Simulation summary

crystal; symmetry; functional; result
NiPd₂Bi₄; C2/m, monoclinic; DFT (r2SCAN); DOS at E_F with SOC 0.50 per eV per atom
Cs2ZnPo2; Ibam; r2SCAN+rVV10; energy spacing of the two uppermost valence bands 0.00 eV
K₂Co(NO₂)₂Cl₂; P-1, triclinic; r2SCAN+U shifted to the HSE06 gap; "threshold energy for direct absorption of 1 per micrometer 3.69 eV; computed energy difference ΔE (absorption onset minus band gap) 0.21 eV; threshold energy for direct absorption of 10 per micrometer 4.63 eV; direct absorption coefficient at 589 nm 0.00 per μm; theoretical maximum power conversion efficiency of a 0.5 μm thick solar cell from direct absorption 0.5 %"
RbSnVCl₆; P312, trigonal; r2SCAN+U+rVV10; "convex hull distance ΔE_hull 87 meV atom⁻¹; mass per unit volume 2.79 g/cm3; formation energy with SOC -1.520 eV atom⁻¹"